DFT results

| compound | system | method | remark | result |
|---|---|---|---|---|
| α-Al2O3(0001) slab with a fluorinated surface holding 10.2 F per nm² | ligand transfer F* + Al(CH3)3 → CH3* + AlF(CH3)2, which hands CH3 to a top Al atom (originally bonded to 2 O and 2 F; already with 1 CH3 in place of as many F), lateral cell area of 1.37 nm² | ωB97M-V//r²SCAN+rVV10 | not checked against measurements; the ligand ends on another atom; the starting surface has a lower form | ΔE (most strongly bound state found → separated products) 1.90 eV |
| amorphous phase of TiSi2O6 | reaction Si-O + NH3 → Si-NH2 + H-O of one molecule with one Si-O bond, attack on Si bonded to 4 O, cleaving one typical 1.63 Å bond to O that bridges 2 Si at 126° | r²SCAN+rVV10 | this method missed its lab check on reaction energies; a learned potential made the glass; other bonds change too; the search is unsure in glasses with a metal; counted from a lower form of the glass | ΔE_rxn (vs. free molecule + empty glass, negative = favourable) 0.66 eV |
| the reaction cyclo[CCCH2CHCCCHCH]* → CCH2CHCCCHCHC* on Ir(100) | - | r²SCAN+rVV10//rev-vdW-DF2 | not checked against measurements | ΔEr (each adsorbed species calculated separately) -0.90 eV |
| CHCHCCHCH* → CHCHCCHC* + H* on the Al-terminated NiAl(100) surface | - | RPBE//rev-vdW-DF2 | not checked against measurements | ΔEr (each adsorbed species calculated separately) 1.02 eV |
| hydroxylated α-cristobalite SiO2(101) (single silanols, 4.9 OH/nm²) | reaction O-Mg(C5H5)* + N2H4 → O-Mg(NHNH2)* + CpH (co-reactant's ligand exchange; following O-H* + MgCp2 → O-Mg(C5H5)* + CpH; the grafted Mg is bonded to one O and one OH of the surface), periodic cell with a 1.63 nm² cross section | HSE06-D3(BJ)//r²SCAN+rVV10 | not checked against measurements; other bonds change too | E(separated products) − E(separated reactants) 0.27 eV; energy of the adsorbed products relative to the separated reactants, prior to desorption -0.48 eV; energy required to desorb the gaseous product 0.75 eV |
| CH2CHCC* → CHCHCC* + H* on Si/Ti-terminated Ti5Si3(0001) | - | r²SCAN+rVV10//rev-vdW-DF2 | not checked against measurements; run without spin, with rev-vdW-DF2's change with spin added; the program warned about an electronic state | ΔEr (each adsorbed species calculated separately) -0.82 eV |
| reaction of adsorbed cyclo[CCH2CH2CHCCH2CHCH] with adsorbed O to adsorbed cyclo[CCH2CHCHCCH2CHCH] and OH on Rh(100) | - | r²SCAN+rVV10//rev-vdW-DF2 | not checked against measurements | ΔEr (each adsorbed species calculated separately) -0.23 eV |
| CH2NC(CH3)NCH* → CHNC(CH3)NCH* + H* on Al/Ru-terminated RuAl(110) | - | optB88-vdW//rev-vdW-DF2 | not checked against measurements | ΔEr (each adsorbed species calculated separately) -0.21 eV |